Computed values

HISS predicts that near-interface trivalent germanium (two Ge back bonds, one O back bond), GeO2 on Ge(001) (0.9 Å into the Ge from interface 1, total charge 0, reaction: Ge-F + H2O → Ge-OH + HF) (remark: one path at one site in one model; more than one step, with one saddle converged; not checked against measurements) has a transition-state energy relative to the isolated neutral passivated site and gas-phase H2O of 0.92 eV.